Calculated properties

triclinic AgPdO(PO4) (P-1) was studied in r²SCAN shifted to the HSE06 gap, where its long-wavelength refractive index equals 3.62, its high-frequency dielectric constant equals 13.1, its refractive index n (λ = 589 nm) equals 2.99, its long-wavelength birefringence equals 1.820, its birefringence at 589 nm equals 1.637 and its E_onset (direct absorption, α = 1/μm) equals 0.68 eV.

Within r²SCAN+U shifted to the HSE06 gap, Ba2Ni2ClF7 (P21/m) is found to have a long-wavelength refractive index of 1.62, a high-frequency dielectric constant of 2.61, a refractive index n (λ = 589 nm) of 1.63, a long-wavelength birefringence of 0.046, a birefringence at 589 nm of 0.051 and a νd of 62.